First-principles data

[PBEsol] Zr grain-boundary diffusion in the (10-12)[1-210] symmetric tilt GB of HCP Ru (remark: the same calculation in r2SCAN missed its lab check): energy of substitutional Zr relative to the lowest-energy Zr configuration there = 0.00 eV, energy of the Zr–vacancy complex on Ru sites above the most stable Zr configuration there = 1.36 eV